Calculated properties

| Formula | Space group | Method | Result |
|---|---|---|---|
| B$_{4}$MoNb | P6/mmm | DFT (PBEsol) | cell parameter a 3.075 Å; cell length c 6.477 Å |
| AgCuBr2 | R3m | DFT (PBE) | cell parameter a 4.189 Å; cell length c 21.47 Å; ρ 5.057 g cm⁻³; average nearest-neighbor distance ⟨d$_{NN}$⟩ 2.540 Å; minimum distance between any two atoms 2.473 Å |